First-principles data

According to PBEsol at r²SCAN's lattice, Be on the Ga site (Be(Ga)) in CuAu-I ordered InGaAs2 (In/Ga alternating (001) planes as a model of a mostly random alloy, q = -1, D2d site symmetry) has an average Be–As bond length (4 bonds of the defect Be, 64-site supercell, single k-point) of 2.315 Å.